First-principles data

DFT-PBEsol run on CuCsC₂ in P4₂/mmc finished: mean electronic relative permittivity = 3.784, long-wavelength refractive index (mean over directions) = 1.945
r2SCAN+rVV10 run on Ba2ICl3 in Cm finished: density = 4.076 g/cm³, mean distance to the nearest neighbour = 3.159 Å, lattice constant a = 21.06 Å, lattice constant b = 4.816 Å, lattice constant c = 8.174 Å, β of the conventional cell = 93.24 °
DFT-PBEsol run on ZnInAlS4 in I-4 finished: static dielectric constant = 9.0
DFT-PBEsol run on ordered AlSb₀.₂As₀.₈ in Immm finished: lowest optical phonon at the zone centre (negative if imaginary) = 53.44 cm⁻¹